DFT results

At the hybrid DFT (HSE06) level, TlGaSi7Te12 in P1, #1 shows a calculated least direct gap of 2.37 eV, a calculated band gap with spin-orbit coupling of 2.18 eV, a density of 3.41 g/cm³ and an energy above competing phases of 32 meV/atom.